First-principles data

DFT-r2SCAN gives a Sr-on-Zn substitution (Sr_Zn) in rhombohedral indium gallium zinc oxide in R3m (ordered structure, neutral charge state) a displacement of Sr from the lattice site of 0.06 Å.